Task: estimate the DFT-r2SCAN result for the (10-14) Mg2LuSbO6 surface (R-3).
Answer: specific surface energy 1.6 J m-2

Task: estimate the DFT-r2SCAN result for a (10-10)-oriented surface of Mg4Zn7Al10 intermetallic (P-3).
Answer: specific surface energy 0.9 J m-2